Simulation summary

At the PET-OMAD-S (machine-learned potential) level, orthorhombic InAl$_{5}$As$_{6}$ in C222 shows a volume per atom of 24 Å^3/atom. At the DFT-PBEsol level, trigonal InB$_{2}$P$_{2}$Sb in P3m1 shows a volume per atom of 18 Å^3/atom. According to SCAN, tetragonal RhGa$_{2}$In in I-4m2 has a volume per atom of 16 Å^3/atom. At the TPSS level, monoclinic Ag$_{2}$B$_{2}$Te$_{3}$Se in C2 shows a volume per atom of 23 Å^3/atom. At the DFT-PBEsol level, cubic Li$_{2}$PdGa in F-43m shows a volume per atom of 14 Å^3/atom. According to vdW-DF3-opt1, cubic ZnTiIrGa in F-43m has a volume per atom of 14 Å^3/atom. According to DFT-r2SCAN, cubic YScRhNi in F-43m has a volume per atom of 18 Å^3/atom. According to DFT-PBEsol, TiRuCu4 in F-43m has a volume per atom of 12 Å^3/atom. According to PET-MAD-S 1.6 (machine-learned potential), tetragonal ordered TiGa$_{0.2}$Al$_{0.8}$ in P4/mmm has a volume per atom of 16 Å^3/atom. At the PET-OMat-S (machine-learned potential) level, monoclinic CrCo$_{3}$Ni in Cm shows a volume per atom of 11 Å^3/atom. According to DFT-r2SCAN, hexagonal HfReSi in P-62m has a volume per atom of 16 Å^3/atom. According to PET-OMAD-S (machine-learned potential), cubic WRu$_{2}$Li in Fm-3m has a volume per atom of 13 Å^3/atom.